Computed values

TaNbO₅ (Pm), point defect Cl_O (next to 2 Ta), 1 of 20 replaced; vdW-DF2 (remark: doubtful: it includes the strain energy of another functional's geometry); substitution energy 3.42 eV
Mg₃ZnO₄ (Pmm2), point defect Cl_O (site 4 of 4), 1 of 16 replaced; SevenNet-l3i5 (machine-learned potential); substitution energy 3.34 eV
Si6CGe5 (Cm), Sn substituting for Si (site 3 of 6), 1 in 18; PET-OMat-S (machine-learned potential); substitution energy 0.49 eV
Li5Al4 (C2/m), Pb substituting for Al (next to 3 Al and 11 Li), 1 in 32; r2SCAN+rVV10; substitution energy -0.12 eV
KLiTaNbO₆ (R3), point defect Ba_K, 1 of 4 replaced; r²SCAN (remark: doubtful); substitution energy -1.55 eV
ScKO2 (R-3m, rhombohedral), Rb incorporated on the K sublattice, 1-in-7 replacement; LDA; substitution energy 0.41 eV
Ga₅AlP₃As₃ (Pm), point defect Si_As (site 2 of 3), 1 of 6 replaced; r²SCAN; substitution energy 1.92 eV
Ag3SBr (R3), Te substituting for S, 1 in 7; PBEsol; substitution energy 0.14 eV